Simulation summary

At the HISS level, the Cl-decorated V_O near the interface of amorphous Al2O3 on ZnO(11-20) (depth in a-Al2O3 = 0.5 Å, relative to interface 1) (remark: one site in one model; shallow levels aren't counted) shows a q (E_VBM ≤ EF ≤ E_CBM, ZnO) of 1 e.